Ti2TaGe (P4/mmm), (110) surface, 9.4 Å film
functional: r²SCAN
mean density of states in a window of roughly ±0.2 eV centred on E_F: 0.909 states/eV per atom